DFT results

When Si hopping along O-Si⁴⁺-O in amorphous SiO2, model A (around 40: Si-O-Si 128° and 128°) is calculated with r²SCAN (CP2K, relaxed, arrangements: 3), the ΔE$_{f}$ referenced to the same atom in the Si crystal is 4.86 eV.